formula  space group  case  theory  remark  result
the gas-phase dissociation RuCp(allyl)⁻ → RuCp + allyl⁻  -  -  ωB97M-V//ωB97X-D3(BJ)  not checked against measurements  ΔE of dissociation at 0 K 3.94 eV
cubic RuAl  #221  -  PBEsol + defect scattering theory  not checked against measurements  dilute-limit residual resistivity increase per at.% of excess Ru, off-stoichiometry accommodated by Ru antisites on the Al sublattice 6.25 uOhm cm; dilute-limit residual resistivity increase per at.% of excess Al, off-stoichiometry accommodated by Al antisites on the Ru sublattice 7.18 uOhm cm
bare ruthenium(0001)  -  reaction MoO2Cl2 → MoO2Cl* + Cl* at a full inhibitor layer of bis(dimethylamino)dimethylsilane (bound by SiMe2(NMe2)2 → SiC6H17N2* + ½ H2; 1.9 per nm²), 1.57 nm² of surface per supercell  optB88-vdW//r2SCAN+rVV10  not checked against measurements; the inhibitors move aside, over an unknown barrier; the top may be a constrained point on the way into the layer  energy of the transition state with respect to the separated reactants -0.74 eV
Pd vacancy on the Pd/Si-terminated (11-21) surface of Fe2P-type Pd2Si  -  surface atoms displaced to the lowest-energy structure found in the as-cut cell  DFT-PBEsol  the same calculation in r2SCAN missed its lab check on pure metals' adatoms; the crystal distorts easily, so it may depend on the cell; the path runs obliquely to this direction  migration energy along [11-2] 1.22 eV; activation energy for diffusion along [11-2] (formation + migration), stoichiometric crystal at 300 °C 1.93 eV; barrier height for migration crosswise to [11-2] 1.22 eV; sum of formation and migration energies for diffusion across [11-2], stoichiometric composition at 300 °C 1.93 eV
In-Ga-Zn oxide (amorphous, 2:1:2 metal atomic ratio)  -  Ga atom (neighbours O at 1.80, 1.81, 1.86 and 1.86 Å; nearest metal Ga at 3.12 Å), defect-free, melt-quenched sample 1  DFT (r2SCAN)  not checked against measurements; a learned potential made the glass  initial-state gallium 1s core-electron binding energy minus its mean value in the film without defects -0.30 eV
shorted metal-ferroelectric-metal structure of Pca2_1 ZrO2(001) with Zr(0001) as top and bottom electrodes  -  8 cation planes thick, hcp Zr strained to fit the film, abrupt single-domain model, polarization counted from cubic fluorite, planes counted from the interface that the polarization points away from  r2SCAN+rVV10  not checked against measurements; the electrode is strained by up to 6.2%; an electrode reconstructed  mean net Bader charge on the cations of cation layer 1 2.24 e; mean net Bader charge on the cations of cation layer 2 2.67 e; mean net Bader charge on the cations of cation layer 3 2.68 e; mean net Bader charge on the cations of cation layer 4 2.68 e; mean net Bader charge on the cations of cation layer 5 2.68 e; mean net Bader charge on the cations of cation layer 6 2.64 e
Si  -  complex of zinc on a lattice site and zinc on a lattice site (Zn_{Si}–Zn_{Si}), charge 0, spin 1, about D3d symmetry, nucleus: Si with 3 Si at 2.34 to 2.36 Å and 1 Zn at 2.38 Å, with the most spin, mean of 6 alike  hybrid DFT (HSE06)  the ground state is unsure; probably depends on the cell's size; the isotropic part lacks core polarization  smallest-magnitude principal value of the ²⁹Si hyperfine tensor -7.86 MHz; median-magnitude eigenvalue of A(²⁹Si) -8.78 MHz; largest-magnitude principal component of A(²⁹Si) -32.4 MHz
CHNH2* → CNH2* + H* on Mo(111)  -  -  r2SCAN+rVV10//rev-vdW-DF2  the same calculation in rev-vdW-DF2 missed its lab check  activation energy (Ea) relative to the adsorbed reactant state 0.18 eV
gas-phase dissociative ionization e⁻ + Ru(C4H6)(CO)3 → Ru(CO)3⁺ + 1,3-C4H6 + 2 e⁻  -  ligand: butadiene  B2GP-PLYP-D3(BJ)//ωB97X-D3(BJ)  not checked against measurements  0 K thermochemical threshold energy 10.69 eV
β-Si3N4(0001) terminated with 6.0 NH2 and 6.0 NH groups per nm²  -  reaction N-MoF5* + N2H4 → N-MoF4(NHNH2)* + HF (co-reactant's ligand exchange; following N-H* + MoF6 → N-MoF5* + HF; the grafted Mo is bonded to one N of the surface; one surface proton has also moved), slab model with a 1.50 nm² lateral cell  r2SCAN+rVV10  the saddle covers only a later part of the step  transition-state interatomic distance of the Mo–N bond made in the reaction 2.14 Å; R(N-H) in the transition-state geometry, bond broken 1.21 Å; R(Mo-F) in the transition-state geometry, bond broken 3.69 Å; lower bound on the TS imaginary frequency 71 cm⁻¹
Ca-substituted perovskite SrTiO3 (4 Ca on Sr sites per 8 formula units)  -  one quasi-random cell, (001) film at -3% biaxial strain, space group P42mc  HSE06 on r2SCAN+rVV10 geometries  not checked against measurements; for one orientation of the dopants  theoretical band gap 3.81 eV
reaction 1/2 Co2(CO)8(g) + 6 SiH2Cl2(g) → CoSi2(s) + 4 SiHCl3(g) + 4 CO(g) + 4 H2(g)  -  -  optB88-vdW//rev-vdW-DF2  this method missed its lab check, putting depositions too far uphill  ΔE_elec of reaction 1.55 eV; reaction free energy ΔG(T = 200 °C, pi = 1 bar for each gas) -1.91 eV; reaction free energy ΔG(T = 300 °C, pi = 1 bar for each gas) -2.55 eV; reaction free energy ΔG(T = 400 °C, pi = 1 bar for each gas) -3.19 eV
reaction Al(Me-amd)(CH3)2* → Al(Me-amd)(CH3)* + CH3* on Co(0001)  -  Me-amd: N,N'-dimethylacetamidinate  optB88-vdW//rev-vdW-DF2  this method puts whole depositions too far uphill  ΔE_rxn (species adsorbed separately) -0.28 eV
gas-phase reaction [ZnBr2]2 → 2 ZnBr2  -  -  r2SCAN-D4//PBE0-D3(BJ)  not checked against measurements  heat of dissociation at 298 K 87.1 kJ/mol
near-interface oxygen vacancy in a-ZrO2/a-SiO2  -  d = 5.6 Å from interface 1 into a-ZrO2, local coordination 3 × Zr  TASK  one site in one model; shallow levels aren't counted; a lower structure may be missing  q(EF = E_VBM), a-ZrO2 2 e; equilibrium charge state at EF = EC in a-ZrO2 0.00 e
the gas-phase dissociative electron attachment e⁻ + CoF(CO)2 → CoF(CO)⁻ + CO  -  -  ωB97M-V//ωB97X-D3(BJ)  not checked against measurements; spin-contaminated  0 K thermochemical threshold energy -0.67 eV